First-principles data

Ge6O (space group No. 162)
functional: r2SCAN meta-GGA
volume per atom: 17.3 Å3/atom